Computed values

crystal & case & functional & remark & net s spin on the atom (in its PAW sphere) [electrons] & net p spin on the atom (in its PAW sphere) [electrons] \\
\hline
underdense amorphous InGaZnO₄ of density 5.53 g/cm³ & O atom (neighbours Ga at 1.80 Å (which has 4 O), Zn at 1.94 Å (4 O), In at 2.22 Å (6 O); 2.55 Å from the defect) at an O vacancy holding two H (charge +1; as two H on metals; the missing O was bonded to 2 In, 1 Ga and 1 Zn; nearest metals Ga at 1.7 Å, Zn at 2.0 Å, In at 2.6 Å, In at 2.9 Å and Ga at 3.1 Å) & LAK on r2SCAN geometries & a learned potential made the glass; the structure isn't a minimum in HSE06; this form is never the stable one in HSE06 & 0.003 & 0.041 \\